Simulation summary

At the DFT (r2SCAN) level, Cr at the (10-11)[1-210] symmetric tilt grain boundary of hcp Ru (one solute per 0.66 nm² of boundary area) (remark: not checked against measurements) shows a free-surface segregation energy from a substitutional site in bulk Ru (negative if bound) (solute at its most stable site on either fracture surface) of -0.31 eV.

According to DFT (r2SCAN), hafnium at the coincidence-lattice interface between Ru(0001) and the O-terminated (0001) face of α-quartz SiO2 (one impurity atom per 0.82 nm², near-coincidence match of 13:4 surface cells, in-plane rotation 13.9°, misfit accommodated by straining SiO2 -0.9% and -0.9%) (remark: not checked against measurements; an idealized interface, with no sites tried inside the SiO2; the fracture surfaces are metastable; the bare oxygen-rich face may have a lower form) has a free-surface segregation energy from a substitutional site in bulk Ru (negative if bound) (solute on the Ru fracture surface) of -1.15 eV.

According to DFT (r2SCAN), Mo at the coincidence interface of Ru(0001) with TiN(001) (one solute atom per 1.01 nm², matched at 16:11 surface cells, rotated by 4.3°, TiN strained by 3.1% and -0.2%) (remark: not checked against measurements; an idealized interface, with no sites tried inside the TiN) has a free-surface segregation energy from a substitutional site in bulk Ru (negative if bound) (solute on the TiN fracture surface) of 4.17 eV.

At the DFT (r2SCAN) level, Ag dopant at the coincident-lattice interphase boundary between Ru(0001) and body-centred cubic Ta(110) (areal solute density 1/0.76 nm⁻², commensurate 6:5 surface cells, θ = 19.5°, ε(Ta) = 0.2%, -1.8%) (remark: not checked against measurements; an idealized interface, with no sites tried inside the Ta; the conductor would break within itself first) shows a free-surface segregation energy from a substitutional site in bulk Ru (negative if bound) (solute on the Ru fracture surface) of -1.89 eV.

According to DFT (r2SCAN), Mg at the coincidence interface of Ru(0001) with N-terminated WC-type TaN(0001) (one solute atom per 1.01 nm², matched at 16:13 surface cells, rotated by 13.9°, TaN strained by 2.2% and 2.2%) (remark: not checked against measurements; an idealized interface, with no sites tried inside the TaN; the fracture surfaces are metastable) has a free-surface segregation energy from a substitutional site in bulk Ru (negative if bound) (solute on the TaN fracture surface) of -3.05 eV.